Calculated properties

We ran r²SCAN on B2 O6 Sr1 Zr1 in #148 (calculated at 300 K) and found that its lattice thermal conductivity (k<sub>L</sub>) is 4.6 W m⁻¹ K⁻¹, its k<sub>L</sub> (no isotope scattering) is 4.7 W m⁻¹ K⁻¹, its lattice thermal conductivity at a crystallite size of 100 nm is 3.5 W m⁻¹ K⁻¹, its phonon thermal diffusivity D<sub>ph</sub> is 2.1 mm²/s, its volumetric heat capacity at constant volume is 2.20 MJ/(m³ K) and its anharmonic linewidth/frequency (heat-capacity-weighted, %) is 2.3.
We ran r²SCAN+U on B2 Fe1 Ge1 O6 in #2 (calculated at 600 K) and found that its lattice thermal conductivity (k<sub>L</sub>) is 7.5 W m⁻¹ K⁻¹, its k<sub>L</sub> (no isotope scattering) is 7.6 W m⁻¹ K⁻¹, its lattice thermal conductivity at a crystallite size of 100 nm is 5.9 W m⁻¹ K⁻¹, its phonon thermal diffusivity D<sub>ph</sub> is 1.9 mm²/s, its volumetric heat capacity at constant volume is 3.88 MJ/(m³ K) and its anharmonic linewidth/frequency (heat-capacity-weighted, %) is 2.0.
When Mg3 N4 W1 in #31 (calculated at 300 K) is calculated with r²SCAN, the lattice thermal conductivity (k<sub>L</sub>) is 37 W m⁻¹ K⁻¹, the k<sub>L</sub> (no isotope scattering) is 39 W m⁻¹ K⁻¹, the lattice thermal conductivity at a crystallite size of 100 nm is 15 W m⁻¹ K⁻¹, the phonon thermal diffusivity D<sub>ph</sub> is 16 mm²/s, the volumetric heat capacity at constant volume is 2.27 MJ/(m³ K) and the anharmonic linewidth/frequency (heat-capacity-weighted, %) is 0.65.
When Cl1 H2 Lu1 O2 in #11 (calculated at 300 K) is calculated with r²SCAN+rVV10, the a-axis phonon thermal conductivity κ<sub>ph</sub> is 5.2 W m⁻¹ K⁻¹, the lattice thermal conductivity along [010] is 8.6 W m⁻¹ K⁻¹ and the lattice thermal conductivity along the c axis is 3.2 W m⁻¹ K⁻¹.